Crystal, Symmetry, Case, Theory, Remark, Result
Ti2Sn2S7Se, P3m1, "neutral Ti vacancy (next to 6 S), 36-atom cell", PBE+D3(BJ), -, net μ_spin per cell 0.005 μB; maximum site-projected spin moment 0.001 μB
Ce1 O1 P1 Ru1, "P4/nmm, tetragonal", "N replacing O (N_O), doped with 25% nitrogen", DFT (PBE), doubtful, net μ_spin per cell 0.536 μB
Ga2 In1 P3, "I-4m2, tetragonal", "neutral In monovacancy (V_In), periodic cell with 30 atoms", DFT (PBEsol), -, net μ_spin per cell 1.06 μB; maximum site-projected spin moment 0.082 μB
ilmenite-type LiNbO3, "R-3, rhombohedral", "neutral Nb monovacancy (V_Nb), periodic cell with 40 atoms", DFT (PBEsol), -, net μ_spin per cell 4.999 μB; maximum site-projected spin moment 0.804 μB
Ge3N4, P31c, "C substituting for N (site 3 of 4), 1 in 16", DFT (PBEsol), doubtful: the cell isn't fully relaxed, net μ_spin per cell 0.999 μB; maximum site-projected spin moment 0.379 μB
LuIn2GaO6, R3, "N substituting for O (site 1 of 2), 1 in 24", DFT (PBE), -, net μ_spin per cell 1 μB; maximum site-projected spin moment 0.586 μB
O6 Pb2 Ti1 Zr1, "Amm2, orthorhombic", "N replacing O (N_O) (next to 2 Zr), doped with 16.7% nitrogen", DFT (PBEsol), -, net μ_spin per cell 0.927 μB; maximum site-projected spin moment 0.556 μB
Mo2 S7 Se1 W2, "P3m1, trigonal", "vanadium replacing Mo (next to 3 S and 3 Se), doped with 16.7% vanadium", r²SCAN+rVV10, doubtful, net μ_spin per cell 0.239 μB; maximum site-projected spin moment 0.156 μB
Al1 N3 Sc2, "Immm, orthorhombic", "C replacing N (C_N) (site 2 of 2), doped with 16.7% carbon", DFT (PBE), doubtful, net μ_spin per cell 0.175 μB; maximum site-projected spin moment 0.044 μB
Ge5 N8 Si1, "Pm, monoclinic", "neutral N monovacancy (V_N) (site 4 of 8), periodic cell with 28 atoms", DFT (PBE), "doubtful: the moment doesn't fit the electron count, so bands are partly filled on this k-mesh", net μ_spin per cell 0.557 μB; maximum site-projected spin moment 0.054 μB
Cd5HgS6, Cm, "neutral Cd vacancy (site 1 of 5), 24-atom cell", DFT-LDA, doubtful, net μ_spin per cell 0.289 μB; maximum site-projected spin moment 0.080 μB
Ca1 Fe1 O7 P2, "P-1, triclinic", "neutral Ca-on-Fe antisite defect (Ca_Fe), periodic cell with 44 atoms", DFT (r2SCAN), -, net μ_spin per cell 12 μB; maximum site-projected spin moment 3.455 μB
Mg6 O7 Zn1, "C2/m, monoclinic", "Sb replacing Mg (Sb_Mg) (site 3 of 3), site fraction 1/18", DFT (PBEsol), -, net μ_spin per cell 0.999 μB; maximum site-projected spin moment 0.157 μB
H2 Mn1 O2, "C2/m, monoclinic", "Co replacing Mn (Co_Mn), site fraction 1/6", LAK, -, net μ_spin per cell 2 μB; maximum site-projected spin moment 4.553 μB
BN, P-6m2, "O substituting for N (site 1 of 2), 1 in 18", rev-vdW-DF2, -, net μ_spin per cell 0.999 μB; maximum site-projected spin moment 0.072 μB
Al2 In5 P7, "Cm, monoclinic", "Si replacing Al (Si_Al) (site 1 of 2), site fraction 1/6", DFT (PBEsol), doubtful, net μ_spin per cell 0.375 μB; maximum site-projected spin moment 0.050 μB
CsFeS2, Imm2, "neutral Fe vacancy, 32-atom cell", DFT-LDA, -, net μ_spin per cell 2 μB; maximum site-projected spin moment 3.091 μB
As4 Ga3 In1, "R3m, rhombohedral", "Fe replacing Ga (Fe_Ga) (site 2 of 3), site fraction 1/12", DFT (PBE), "doubtful: the moment doesn't fit the electron count, so bands are partly filled on this k-mesh", net μ_spin per cell 3.63 μB; maximum site-projected spin moment 2.961 μB
Al2 B1 Ga1 N4, "Pm, monoclinic", "neutral Ga monovacancy (V_Ga), periodic cell with 32 atoms", rev-vdW-DF2, -, net μ_spin per cell 3 μB; maximum site-projected spin moment 0.449 μB
Ba1 Hf2 O6 Sr1, "Imm2, orthorhombic", "F replacing O (F_O) (site 2 of 3), doped with 16.7% fluorine", hybrid DFT (HSE06), doubtful, net μ_spin per cell 0.259 μB; maximum site-projected spin moment 0.080 μB
Cd2 S3 Zn1, "P3m1, trigonal", "Mn replacing Zn (Mn_Zn), site fraction 1/4", rev-vdW-DF2, -, net μ_spin per cell 5 μB; maximum site-projected spin moment 4.226 μB
Mo1 Se4 W1, "P-6m2, hexagonal", "Sb replacing W (Sb_W), site fraction 1/4", PBE+D3(BJ), doubtful: the cell isn't fully relaxed, net μ_spin per cell 0.982 μB; maximum site-projected spin moment 0.194 μB
Mg1 S1 Se4 Zn4, "R3m, rhombohedral", "Bi replacing Zn (Bi_Zn) (site 2 of 4), site fraction 1/12", r²SCAN+D3(BJ), -, net μ_spin per cell 1 μB; maximum site-projected spin moment 0.235 μB
ScCu2GaO4, P-3m1, "neutral Cu vacancy, 32-atom cell", DFT (r2SCAN), -, net μ_spin per cell 1 μB; maximum site-projected spin moment 0.144 μB